Simulation summary

| Crystal | Space group | Theory | Result |
|---|---|---|---|
| Y2PdAl6 | P-3m1 | r²SCAN | imaginary part of the interband dielectric function at 0.5 eV 71; imaginary part of the interband dielectric function at 0.75 eV 39; imaginary part of the interband dielectric function at 1 eV 37; imaginary part of the interband dielectric function at 1.25 eV 34; imaginary part of the interband dielectric function at 1.5 eV 32; imaginary part of the interband dielectric function at 2 eV 21 |
| monoclinic palladium gold antimonide PdAu2Sb4 | C2/m | r²SCAN | imaginary part of the interband dielectric function at 0.5 eV 92; imaginary part of the interband dielectric function at 0.75 eV 59; imaginary part of the interband dielectric function at 1 eV 51; imaginary part of the interband dielectric function at 1.25 eV 50; imaginary part of the interband dielectric function at 1.5 eV 40; imaginary part of the interband dielectric function at 2 eV 25 |
| tetragonal Rh-In-Sn compound RhInSn | I4/mmm | r²SCAN | imaginary part of the interband dielectric function at 3 eV 13; imaginary part of the interband dielectric function at 5 eV 9.6 |
| tetragonal Tb-Au-Al compound TbAu2Al2 | P4/nmm | r²SCAN | imaginary part of the interband dielectric function at 3 eV 9.0; imaginary part of the interband dielectric function at 5 eV 7.7 |
| orthorhombic Mo2SiP | Imm2 | r²SCAN | imaginary part of the interband dielectric function at 3 eV 16; imaginary part of the interband dielectric function at 5 eV 13 |
| tetragonal Ag-Zn compound AgZn | I4_1/amd | r²SCAN | imaginary part of the interband dielectric function at 0.5 eV 10; imaginary part of the interband dielectric function at 0.75 eV 20; imaginary part of the interband dielectric function at 1 eV 34; imaginary part of the interband dielectric function at 1.25 eV 32; imaginary part of the interband dielectric function at 1.5 eV 21; imaginary part of the interband dielectric function at 2 eV 13 |
| orthorhombic magnesium platinum phosphide MgPt2P | Pnma | r²SCAN | imaginary part of the interband dielectric function at 3 eV 14; imaginary part of the interband dielectric function at 5 eV 8.3 |
| YMg3Ag4 | P4/mmm | r²SCAN | imaginary part of the interband dielectric function at 3 eV 6.0; imaginary part of the interband dielectric function at 5 eV 5.9 |
| rhombohedral palladium gallium silicide Pd4Ga3Si | R3 | r²SCAN | imaginary part of the interband dielectric function at 3 eV 15; imaginary part of the interband dielectric function at 5 eV 7.0 |
| rhombohedral Ag-Zn-Ga compound AgZn6Ga8 | R-3 | r²SCAN | imaginary part of the interband dielectric function at 0.5 eV 214; imaginary part of the interband dielectric function at 0.75 eV 112; imaginary part of the interband dielectric function at 1 eV 75; imaginary part of the interband dielectric function at 1.25 eV 62; imaginary part of the interband dielectric function at 1.5 eV 53; imaginary part of the interband dielectric function at 2 eV 34 |
| hexagonal Pr-Pd-Sn compound PrPdSn | P-62m | r²SCAN | imaginary part of the interband dielectric function at 3 eV 20; imaginary part of the interband dielectric function at 5 eV 7.7 |
| WIrZn | P4/nmm | r²SCAN | imaginary part of the interband dielectric function at 0.5 eV 33; imaginary part of the interband dielectric function at 0.75 eV 22; imaginary part of the interband dielectric function at 1 eV 23; imaginary part of the interband dielectric function at 1.25 eV 27; imaginary part of the interband dielectric function at 1.5 eV 33; imaginary part of the interband dielectric function at 2 eV 27 |
| monoclinic Pd-Pt-Ag-Au compound Pd2PtAg2Au2 | C2/m | r²SCAN | imaginary part of the interband dielectric function at 3 eV 10; imaginary part of the interband dielectric function at 5 eV 4.9 |
| rhombohedral La-Zn-Al compound La3Zn2Al7 | R-3m | r²SCAN | imaginary part of the interband dielectric function at 3 eV 17; imaginary part of the interband dielectric function at 5 eV 8.1 |
| tetragonal barium iron rhenium oxide Ba2FeReO6 | I4/mmm | r2SCAN+U | imaginary part of the interband dielectric function at 0.5 eV 0.75; imaginary part of the interband dielectric function at 0.75 eV 0.33; imaginary part of the interband dielectric function at 1 eV 1.3; imaginary part of the interband dielectric function at 1.25 eV 7.2; imaginary part of the interband dielectric function at 1.5 eV 1.7; imaginary part of the interband dielectric function at 2 eV 0.20 |
| tetragonal Mg-Hf-Ga compound MgHf2Ga2 | P4/mbm | r²SCAN | imaginary part of the interband dielectric function at 0.5 eV 34; imaginary part of the interband dielectric function at 0.75 eV 39; imaginary part of the interband dielectric function at 1 eV 37; imaginary part of the interband dielectric function at 1.25 eV 33; imaginary part of the interband dielectric function at 1.5 eV 29; imaginary part of the interband dielectric function at 2 eV 25 |
| cubic Zr-Ta-Cr compound ZrTaCr4 | F-43m | r²SCAN | imaginary part of the interband dielectric function at 0.5 eV 16; imaginary part of the interband dielectric function at 0.75 eV 25; imaginary part of the interband dielectric function at 1 eV 31; imaginary part of the interband dielectric function at 1.25 eV 35; imaginary part of the interband dielectric function at 1.5 eV 44; imaginary part of the interband dielectric function at 2 eV 47 |
| LaP | P63/mmc | r2SCAN+rVV10 | imaginary part of the interband dielectric function at 3 eV 7.9; imaginary part of the interband dielectric function at 5 eV 8.5 |
| Ti3Mo2Pt | P4/mmm | r²SCAN | imaginary part of the interband dielectric function at 0.5 eV 117; imaginary part of the interband dielectric function at 0.75 eV 68; imaginary part of the interband dielectric function at 1 eV 53; imaginary part of the interband dielectric function at 1.25 eV 41; imaginary part of the interband dielectric function at 1.5 eV 33; imaginary part of the interband dielectric function at 2 eV 22 |
| tetragonal lanthanum rhodium indium arsenide La2Rh3InAs4 | P-4m2 | r²SCAN | imaginary part of the interband dielectric function at 0.5 eV 49; imaginary part of the interband dielectric function at 0.75 eV 30; imaginary part of the interband dielectric function at 1 eV 24; imaginary part of the interband dielectric function at 1.25 eV 20; imaginary part of the interband dielectric function at 1.5 eV 17; imaginary part of the interband dielectric function at 2 eV 16 |
| orthorhombic Y-Mg compound Y2Mg | Cmcm | r²SCAN | imaginary part of the interband dielectric function at 0.5 eV 61; imaginary part of the interband dielectric function at 0.75 eV 35; imaginary part of the interband dielectric function at 1 eV 26; imaginary part of the interband dielectric function at 1.25 eV 22; imaginary part of the interband dielectric function at 1.5 eV 19; imaginary part of the interband dielectric function at 2 eV 21 |
| orthorhombic Mg-Pd-Al compound MgPdAl | Pnma | r²SCAN | imaginary part of the interband dielectric function at 0.5 eV 88; imaginary part of the interband dielectric function at 0.75 eV 68; imaginary part of the interband dielectric function at 1 eV 36; imaginary part of the interband dielectric function at 1.25 eV 26; imaginary part of the interband dielectric function at 1.5 eV 21; imaginary part of the interband dielectric function at 2 eV 13 |
| cubic Co-Pt compound CoPt7 | Fm-3m | r²SCAN | imaginary part of the interband dielectric function at 0.5 eV 71; imaginary part of the interband dielectric function at 0.75 eV 62; imaginary part of the interband dielectric function at 1 eV 57; imaginary part of the interband dielectric function at 1.25 eV 43; imaginary part of the interband dielectric function at 1.5 eV 31; imaginary part of the interband dielectric function at 2 eV 21 |
| Ca2Ag3Ga2 | C2/m | r²SCAN | imaginary part of the interband dielectric function at 3 eV 5.8; imaginary part of the interband dielectric function at 5 eV 4.7 |